With HSE06, we obtain for an orthorhombic ordered Sn0.5Si0.25Ge0.25(110) slab in Imm2, no. 44 (12.4 Å film, hydrogen-capped) an electron affinity (EA) of 3.83 eV.